First-principles data

Cs2SiTeS2 in C2/m
functional: HSE
calculated band gap: 3.3 eV